Simulation summary

According to HSE06, caesium tellurate (I4/mmm, no. 139) (using the Rb2TeO4 cell parameters) has a theoretical smallest direct gap of 3.773 eV.
According to evGW@r2SCAN, AlBN2 (Pc, no. 7) (ε = +1.5% along [001], all other strain components zero) has a theoretical smallest direct gap of 5.061 eV.
At the GW (G₀W₀@HSE06) level, AgCNTe (Pnnm) shows a theoretical smallest direct gap of 3.531 eV.
According to mBJ, HfO4Sn (Cmmm, no. 65) (at 7.5 gigapascals) has a theoretical smallest direct gap of 4.261 eV.